* orthorhombic Cu1 P1 Se1 (space group Pnma, no. 62): r²SCAN F_vib(50 K) 36 meV/atom, F_vib(100 K) 32 meV/atom, F_vib(200 K) 15 meV/atom, F_vib(298 K) -13 meV/atom, F_vib(600 K) -141 meV/atom, F_vib(1000 K) -368 meV/atom
* Sr3GaP3 (space group Cmce): r2SCAN+rVV10 F_vib(50 K) 31 meV/atom, F_vib(100 K) 27 meV/atom, F_vib(200 K) 7 meV/atom, F_vib(298 K) -23 meV/atom, F_vib(600 K) -158 meV/atom, F_vib(1000 K) -397 meV/atom
* rhombohedral Ba4 Lu1 O12 Re2 (space group R3̄m, no. 166): r²SCAN F_vib(50 K) 54 meV/atom, F_vib(100 K) 51 meV/atom, F_vib(200 K) 37 meV/atom, F_vib(298 K) 15 meV/atom, F_vib(600 K) -92 meV/atom, F_vib(1000 K) -290 meV/atom
* orthorhombic Cs1 I1 O4 (space group Pnma, no. 62): r²SCAN F_vib(50 K) 54 meV/atom, F_vib(100 K) 48 meV/atom, F_vib(200 K) 26 meV/atom, F_vib(298 K) -5 meV/atom, F_vib(600 K) -137 meV/atom, F_vib(1000 K) -368 meV/atom
* orthorhombic Cr1 Mg1 S4 Y1 (space group Imma, no. 74): r²SCAN F_vib(50 K) 42 meV/atom, F_vib(100 K) 39 meV/atom, F_vib(200 K) 26 meV/atom, F_vib(298 K) 3 meV/atom, F_vib(600 K) -109 meV/atom, F_vib(1000 K) -316 meV/atom
* orthorhombic O3 V1 Y1 (space group Pnma, no. 62): r2SCAN+U F_vib(50 K) 67 meV/atom, F_vib(100 K) 66 meV/atom, F_vib(200 K) 58 meV/atom, F_vib(298 K) 44 meV/atom, F_vib(600 K) -37 meV/atom, F_vib(1000 K) -201 meV/atom
* Fe3O4 (space group Cmcm): r2SCAN+U F_vib(50 K) 61 meV/atom, F_vib(100 K) 60 meV/atom, F_vib(200 K) 52 meV/atom, F_vib(298 K) 35 meV/atom, F_vib(600 K) -52 meV/atom, F_vib(1000 K) -223 meV/atom
* tetragonal As1 La1 Rh1 (space group I4₁md, no. 109): r²SCAN F_vib(50 K) 22 meV/atom, F_vib(100 K) 16 meV/atom, F_vib(200 K) -9 meV/atom, F_vib(298 K) -47 meV/atom, F_vib(600 K) -204 meV/atom, F_vib(1000 K) -473 meV/atom
* rhombohedral O24 P6 Sn3 W1 (space group R3, no. 146): r²SCAN F_vib(50 K) 94 meV/atom, F_vib(100 K) 93 meV/atom, F_vib(200 K) 85 meV/atom, F_vib(298 K) 72 meV/atom, F_vib(600 K) -1 meV/atom, F_vib(1000 K) -149 meV/atom
* monoclinic Bi2 In1 Ni1 O6 (space group Pc, no. 7): r2SCAN+U F_vib(50 K) 51 meV/atom, F_vib(100 K) 48 meV/atom, F_vib(200 K) 36 meV/atom, F_vib(298 K) 14 meV/atom, F_vib(600 K) -90 meV/atom, F_vib(1000 K) -286 meV/atom
* monoclinic Dy2 O6 S1 (space group C2/c, no. 15): r²SCAN F_vib(50 K) 81 meV/atom, F_vib(100 K) 80 meV/atom, F_vib(200 K) 70 meV/atom, F_vib(298 K) 54 meV/atom, F_vib(600 K) -29 meV/atom, F_vib(1000 K) -191 meV/atom
* monoclinic O5 Pb2 Se1 (space group C2/m, no. 12): r²SCAN F_vib(50 K) 56 meV/atom, F_vib(100 K) 51 meV/atom, F_vib(200 K) 33 meV/atom, F_vib(298 K) 6 meV/atom, F_vib(600 K) -113 meV/atom, F_vib(1000 K) -327 meV/atom